First-principles data

CrMnSi₄ (space group P6₂22) was studied in DFT (r2SCAN), where its energy above competing phases equals 65 meV/atom and its cohesive energy equals 4.42 eV/atom.
Li3Pb2Lu3Te8 (space group R-3m) was studied in r2SCAN+rVV10, where its energy above competing phases equals 42 meV/atom.
Within r2SCAN+rVV10, ordered Mg₀.₅Cd₀.₅Se₂ (space group R3̄) is found to have an energy above competing phases of 11 meV/atom.
Sc₂MoOs₃ (space group P3̄m1) was studied in r2SCAN+rVV10 (remark: with spin-orbit coupling), where its energy above competing phases equals 58 meV/atom.
K₂ZrSb₂Se₆ (space group C2/m) was studied in r2SCAN+rVV10, where its energy above competing phases equals -2 meV/atom.
Within DFT (r2SCAN), HBO2 (space group P1) is found to have an energy above competing phases of 57 meV/atom.
Rb3Ba4AgHf2Zr2Nb4O24 (space group Cmm2) was studied in DFT (r2SCAN), where its energy above competing phases equals 19 meV/atom.
Within r2SCAN+rVV10, ordered CdSb₀.₂₅P₀.₇₅ (space group Pc) is found to have an energy above competing phases of 34 meV/atom.
Within HSE06+D3, PbSb₃OSe₃SF (space group C2/m) (remark: with spin-orbit coupling) is found to have an energy above competing phases of 31 meV/atom.
Ag₃Au₃In (space group Imm2) was studied in DFT (r2SCAN) (remark: with spin-orbit coupling), where its energy above competing phases equals 42 meV/atom.
ZrSnO₄ (space group Cmmm) was studied in DFT (r2SCAN), where its energy above competing phases equals 41 meV/atom.
HgWSe₂ (space group P6̄m2) was studied in r2SCAN+rVV10 (remark: with spin-orbit coupling), where its energy above competing phases equals 39 meV/atom.